DFT results

formula; case; functional; remark; Arrhenius activation energy of molecular desorption at 400 °C [eV]; log10 of the rate constant for non-dissociative desorption in s⁻¹ at 250 °C; log10 of the rate constant for non-dissociative desorption in s⁻¹ at 400 °C
hydroxylated (-111) surface of monoclinic HfO2 with terminal and bridging OH coverages of 2.3 and 2.3 nm⁻², respectively; "MoCl5 adsorbed on a full inhibitor layer of aniline (bound by aniline + OH* → C6H6N* + H2O; 4.6 per nm²), in-plane cell area 1.31 nm²"; transition-state theory on HSE06-D3(BJ)//r2SCAN+rVV10; "not checked against measurements; with estimated vibrations"; 0.52; 11.5; 12.7